Simulation summary

Crystal, Case, Theory, Remark, Result
bare amorphous InGaZnO4, "O atom (bonded to C and Al, and to Zn of the surface) of intact adsorbed AlMe2(OiPr), coverage 0.86 per nm²", r2SCAN ΔSCF on r2SCAN+rVV10 geometries, "its lab check passed, but had no case like this; one small patch, and a learned potential made the glass", binding energy Eb of the oxygen 1s level with respect to the vacuum level of the surface without adsorbates (calibrated to one measured line) 537.30 eV; O 1s CLS relative to the substrate component 1.27 eV; O 1s initial-state shift vs. the substrate line 0.38 eV; final-state component of the O 1s CLS (referenced to the substrate line) 0.89 eV
α-quartz SiO2, "B_Si-H_i associate, charge 0, atom: O with 1 H at 0.97 Å and 1 Si at 1.63 Å, 1.0 Å from the defect", r2SCAN ΔSCF, such values missed their lab check, O 1s core-level shift (CLS) referenced to the ideal bulk crystal 0.27 eV; initial-state O 1s binding-energy shift with respect to the pristine crystal 0.04 eV; final-state term of the O 1s CLS (referenced to the defect-free bulk) 0.23 eV